{"compound": "RuCo3Ge3Si", "space_group": "R3", "method": "BEEF-vdW", "density of states N(E) averaged over approximately E_F ± 0.4 eV [states/eV per atom]": 0.612, "spin polarization ratio near the Fermi energy [%]": -25.86, "maximum site-projected spin moment [μB]": 0.331}